Computed values

Formula, System, Theory, Ionization energy [eV]
WS2, "freestanding sheet, 180°-twisted bilayer, S-on-S stacking", PBE+D3(BJ), 5.5